DFT results

- Tl3PaGe2Te6 (C2/m): r2SCAN+rVV10 formation energy per atom -0.45 eV/atom
- La2Cu7Zn3 (P2/m): r2SCAN meta-GGA formation energy per atom -0.22 eV/atom
- TmPdGa (Pnma): r2SCAN meta-GGA formation energy per atom -0.96 eV/atom
- Ti2Mn (Cmcm): r2SCAN meta-GGA formation energy per atom -0.06 eV/atom
- Y4N2Te3 (C2/m): r2SCAN+rVV10 formation energy per atom -1.76 eV/atom
- VMn5Ru6 (Cmmm): r2SCAN meta-GGA formation energy per atom -0.18 eV/atom
- NaAgF5 (C2/c): r2SCAN meta-GGA formation energy per atom -1.61 eV/atom
- Pd4Ag2Au3 (C2/m): r2SCAN meta-GGA formation energy per atom -0.11 eV/atom